DFT results

Crystal, Symmetry, Case, Method, Remark, Result
chalcopyrite zinc tin phosphide, "I-42d, no. 122", "Ag at the Sn position (Ag_Sn), substitution level 1/8", PBEsol, doubtful, substitution energy E_sub 2.1 eV
Hf3Mn2Ir, "P4/mmm, no. 123", "Co at the Mn position (Co_Mn), substitution level 1/8", r2SCAN, -, a-axis length 3.176 Å; lattice constant c 9.583 Å; average bond length at the dopant site (8 nearest neighbors) 2.740 Å; volumetric strain based on volume per atom -0.320 %
Pd8Au, "I4/mmm, no. 139", -, HSEsol, -, theoretical VBM–CBM gap 0.0 eV
roquesite (copper indium sulfide), -, "Se at the Cu position (Se_Cu), substitution level 1/8", r2SCAN, -, a-axis length 5.524 Å; lattice constant c 11.47 Å; average bond length at the dopant site (4 nearest neighbors) 2.783 Å; volumetric strain based on volume per atom 3.133 %